Simulation summary

Crystal	Space group	Method	Vibrational free energy (50 K) [meV/atom]	Vibrational free energy (100 K) [meV/atom]	Vibrational free energy (200 K) [meV/atom]	Vibrational free energy (298 K) [meV/atom]	Vibrational free energy (600 K) [meV/atom]	Vibrational free energy (1000 K) [meV/atom]
ZrSnSeS3	Pmn21	r2SCAN+rVV10	33	29	10	-19	-152	-387
Ca2NiPtO6	P21/c	r2SCAN+U	59	58	49	31	-60	-236
L21 Co2TiAl	-	r2SCAN	47	46	36	17	-82	-272
K3Nb3O6(BO3)2	P31m	r2SCAN	76	74	63	45	-44	-216
Sb2S3	P-1	r2SCAN+rVV10	32	26	4	-29	-172	-420
Cs2Zn3S4	Ibam	r2SCAN+rVV10	30	25	2	-30	-174	-423
BaAs2O6	P63/mcm	r2SCAN	77	75	67	52	-26	-184
BaAu2F8	I-4	r2SCAN	46	41	22	-7	-134	-359